Computed values

r2SCAN+U run on monoclinic NiFeV4O12 (C2, no. 5) finished: average Ni Bader charge = 1.44 e, average Fe Bader charge = 1.60 e, average V Bader charge = 2.31 e, average O Bader charge = -1.02 e
r2SCAN meta-GGA run on orthorhombic Ba6Au2S (Pnnm, no. 58) finished: average Ba Bader charge = 0.90 e, average Au Bader charge = -1.91 e, average S Bader charge = -1.56 e
r2SCAN meta-GGA run on cubic Ba6In2N (Fm-3m, no. 225) finished: average Ba Bader charge = 1.02 e, average In Bader charge = -1.98 e, average N Bader charge = -1.84 e
r2SCAN meta-GGA run on ZrRhCu2 (I4/mmm) finished: average Zr Bader charge = 1.64 e, average Rh Bader charge = -1.03 e, average Cu Bader charge = -0.31 e